Crystal; Space group; System; Method; Result
In1 Sb1 Se2 Te1; R3m; on the lattice of BiSbSe2Te; DFT (LDA); "elastic constant C33 16.61 GPa; elastic constant C44 4.16 GPa; Poisson's ratio (Hill average) 0.338"
Sr₂TiPbO₆ (strontium titanium lead oxide); P4/mmm; -; DFT-PBE; "elastic constant C33 248.6 GPa; elastic constant C44 65.04 GPa"
Sc3InAl3N7; I4mm; -; DFT-PBEsol; "elastic constant C33 377.1 GPa; elastic constant C44 175.5 GPa; Poisson's ratio (Hill average) 0.210; longitudinal speed of sound in a polycrystal 9.186 km/s; transverse speed of sound in a polycrystal 5.567 km/s; elastic Debye temperature 840.9 K"
Na₃BiO₄ (sodium bismuth oxide); I-42m; -; DFT-r2SCAN; "elastic constant C33 53.92 GPa; elastic constant C44 25.00 GPa; Poisson's ratio (Hill average) 0.363; longitudinal speed of sound in a polycrystal 3.902 km/s; transverse speed of sound in a polycrystal 1.811 km/s; elastic Debye temperature 237.0 K"